Simulation summary

crystal & system & functional & mean H–F distance (defect H to 2 F neighbours) [angstrom] & H···A distance (A = nearest acceptor faced by the defect H, here F) [angstrom] & bond length r(Na–H) in the defect centre [angstrom] \\
\hline
fluorite calcium difluoride & Na_Ca-H_i pair, 0 charge state, C_2v configuration & PBEsol at r²SCAN's lattice & 1.139 & 1.138 & 2.187 \\